Simulation summary

Al6P2AsSb3 (Pmm2) by PET-OMAD-S (machine-learned potential) -> elastic Debye temperature θD 334.2 K
Cu2InAlO4 (C2/m) by PBE -> elastic Debye temperature θD 441.8 K
In4Ga2P3As3 (Cm) by PET-OMat-S (machine-learned potential) -> elastic Debye temperature θD 283.4 K
In3P2As (C222) by GFN1-xTB (tight binding) -> elastic Debye temperature θD 230.4 K
nickel diarsenide (NiAs2) (C2/c) by LDA -> elastic Debye temperature θD 363.5 K
nickel (Ni) (Fm-3m) by LDA -> elastic Debye temperature θD 527.5 K [experiment: Debye temperature 375 K (fcc)]
PtGa4 (Fmmm) by PET-OMat-S (machine-learned potential) (remark: doubtful: it relaxed to a cell whose proportions differ from the given one's by over 8%) -> elastic Debye temperature θD 93.90 K
titania-II by PBEsol -> elastic Debye temperature θD 692.8 K [experiment: TiO2 (tetragonal): Debye temperature 758 K (4 K)]
YAlN2 (R-3m) by AM05 -> elastic Debye temperature θD 666.4 K
InGa2AlSb4 (Pmm2) by SevenNet-0 (machine-learned potential) -> elastic Debye temperature θD 180.0 K
ScInAlN3 (P-3m1) by PBE -> elastic Debye temperature θD 688.5 K
InGa2Al2N5 (Cm) by PET-MAD-S 1.6+D3(BJ) (machine-learned potential) -> elastic Debye temperature θD 645.4 K